## diffusion of the pair of substitutional Ge and a vacancy on Si sites along the Σ19 (331)[1-10] symmetric tilt grain boundary in diamond-cubic Si, net charge 0 e
PBEsol results
remark: not checked against measurements; not relaxed in its magnetic state
segregation energy from the same defect in bulk Si (negative if bound): -0.91 eV

## one Fe atom on free-standing monolayer h-BN with a four-atom hole (one N and its three neighbours) whose 6 rim atoms each carry one H, where it lands
r2SCAN+rVV10 results
Bader charge of Fe: 0.12 e
Hirshfeld moment of Fe: 3.79 μB
net spin moment: 4 μB
shortest Fe-B distance: 2.21 Å